DFT results

GaPdMg3 in Pmmn / BEEF-vdW (remark: doubtful: it relaxed to a cell whose proportions differ from the given one's by over 8%) / formation energy -0.4 eV per atom
Ba2CaBiO6 in R-3 / DFT-r2SCAN / formation energy -2.2 eV per atom
In5BAs6 in Pm / DFT (LDA) / formation energy 0.0 eV per atom
In2Ti6Se in Fm-3m / DFT-PBEsol / formation energy -0.4 eV per atom
GaCoGe in F-43m / PET-OMat-S (machine-learned potential) / formation energy -0.2 eV per atom
Ge2O3 in R-3 / DFT-r2SCAN (remark: doubtful: it includes the strain energy of another functional's geometry) / formation energy -1.6 eV per atom
calciotantite (Ta4CaO11) / DFT (LDA) (remark: doubtful: it includes the strain energy of another functional's geometry) / formation energy -3.5 eV per atom
In3Bi3Se3S5 in P1 / DFT (LDA) (remark: doubtful: it includes the strain energy of another functional's geometry) / formation energy -0.5 eV per atom
AlGa2As3 in P31m / DFT-HSE06 / formation energy -0.5 eV per atom
Zn2Cd3MgS6 in Cm / PET-OMat-S (machine-learned potential) / formation energy -0.8 eV per atom
NiTaSi in R-3m / r²SCAN+rVV10 / formation energy -0.2 eV per atom
Cd2Mg2KAs3 in R-3m / r²SCAN+D3(BJ) (remark: doubtful: it includes the strain energy of another functional's geometry) / formation energy -0.6 eV per atom
GaRhRuTa in I-4m2 / r²SCAN+SOC / formation energy -0.6 eV per atom
NaNiO2 in Pmmn / DFT (LDA) (remark: doubtful: it includes the strain energy of another functional's geometry) / formation energy -1.4 eV per atom
NbTaZnN4 in Imma / MACE-MPA-0 (machine-learned potential) / formation energy -0.7 eV per atom
SnZnO3 in R3m, free-standing 2D crystal, 1L / HSE06+D3(BJ) (remark: doubtful: it includes the strain energy of another functional's geometry) / formation energy -1.4 eV per atom
VWMo2Se5Te3 in Pm / LAK (remark: doubtful: it includes the strain energy of another functional's geometry) / formation energy -0.4 eV per atom
Zn2Au2La in I4/mmm / r²SCAN+SOC (remark: doubtful: it includes the strain energy of another functional's geometry) / formation energy -0.6 eV per atom
Ca4PbBa3Te8 in I4/mmm / DFT-PBEsol / formation energy -1.5 eV per atom
TiCs2Br5I in I4mm / DFT-r2SCAN / formation energy -1.8 eV per atom
Zn6HgCdTe7Se in Cm / DFT-PBEsol / formation energy -0.4 eV per atom
RbK3C4O4 in Amm2 / WC (remark: doubtful: it includes the strain energy of another functional's geometry) / formation energy -0.8 eV per atom
InAlGa2Cu4Co4Ti4 in I-42m / SOGGA / formation energy -0.3 eV per atom
ZrCaAsPO8 in Cm / DFT (LDA) (remark: doubtful: it includes the strain energy of another functional's geometry) / formation energy -2.7 eV per atom